Ag2 Pd1 Y3(110) slab [P4/mmm], 7.5 Å thick film; r²SCAN+SOC; calculated band gap 0.00 eV
C5 Ta2 W1 Zr2(100) slab [C2/m], 4.6 Å thick film; HSE06; calculated band gap 0.00 eV
Co4 Fe1 Mn3 [Pmm2]; rev-vdW-DF2; calculated band gap 0.00 eV
Al4P2AsSb [P3m1], (11-20) surface, 10.0 Å film; PBEsol; calculated band gap 1.00 eV
In1 Sb1 Te2 [R3̄m]; HSE06; calculated band gap 0.00 eV
Ge1 Zr2, slab cut parallel to the (100) plane, around 8 angstroms thick, outermost germanium swapped out for silicon; HSEsol; calculated band gap 0.00 eV
Bi1 O1 S2 Te1 [P4/nmm]; HSE06; calculated band gap 0.00 eV
Ga2BN2As [Imm2]; HSE06; calculated band gap 1.57 eV
N1 Sc3 Zn1(101̄0) slab [R3̄c], 3.5 Å thick film; HISS; calculated band gap 0.00 eV
As1 Te1 V1 [Immm]; HSE06; calculated band gap 0.00 eV
Al2 Ru3 W1, slab cut parallel to the (110) plane, slab thickness ca. 8 Å, Miller indices {110} referred to the underlying cubic lattice; HISS; calculated band gap 0.00 eV
C4 Cr1 Ta2 Zr1 [C2/m]; HSEsol; calculated band gap 0.00 eV
Lu2S2Te [Immm], (010) surface, 7.8 Å film; HISS; calculated band gap 3.11 eV
In2B2As3Sb [Cm], (010) surface, 3.7 Å film; HSE06; calculated band gap 1.55 eV
Rh2 Ru1(112̄0) slab [P3̄m1], 4.0 Å thick film; HSE06; calculated band gap 0.00 eV
Hf2S3Se [Pm], sheet, 1 layer; LDA; calculated band gap 0.84 eV
La1 S3 Y1(100) slab [P2₁/m], 15.6 Å thick film; HSE06; calculated band gap 1.96 eV
Mo4 Nb1(100) slab [I4/m], 10.6 Å thick film; HISS; calculated band gap 0.00 eV
Ni5 P1 V1 [P4/mmm]; PBEsol; calculated band gap 0.00 eV
Mo3 Ni1 Ru2(112̄0) slab [P6̄m2], 6.8 Å thick film; PBEsol; calculated band gap 0.00 eV
MgZnO2, (001) film, about 12 Å thick ({110} on the underlying cubic axes); PBEsol; calculated band gap 1.18 eV
Cr1 Rh2 Te4(001) slab [C2/m], 5.9 Å thick film; HSE06; calculated band gap 0.00 eV
Ca2AlSi [Amm2], (010) surface, 11.1 Å film; HISS; calculated band gap 0.00 eV
Al1 In3 N10 Sc4 Y2 [C2]; LDA; calculated band gap 1.17 eV
In2 Mg1(001) slab [C2/c], 13.7 Å thick film; HSE06; calculated band gap 0.00 eV
Cu2 Rh1 Sc1 [I4/mmm]; HSEsol; calculated band gap 0.00 eV
As4 B1 Ga2 In1(112̄0) slab [R3m], 3.9 Å thick film; r²SCAN; calculated band gap 1.88 eV
Hf1 Nb4 Ta4 Zr3 [Cm]; r²SCAN; calculated band gap 0.00 eV
Bi2 P1 Y3 [P3̄m1]; HSE06; calculated band gap 0.00 eV
Co1 Rh1 [P3̄m1]; r²SCAN; calculated band gap 0.00 eV
Ca5Ir3O12 [P-62m]; HSE06; calculated band gap 0.00 eV
Ge1 La1 Zn3 [Fmm2]; PBEsol+D3(BJ); calculated band gap 0.00 eV